formula; space group; case; functional; average outward movement of the atoms coordinating the defect site [Å]; maximum change in position of a host atom [Å]
rhombohedral Sb; R-3m; neutral vacancy, 32-atom cell; DFT (PBEsol); -0.054; 0.197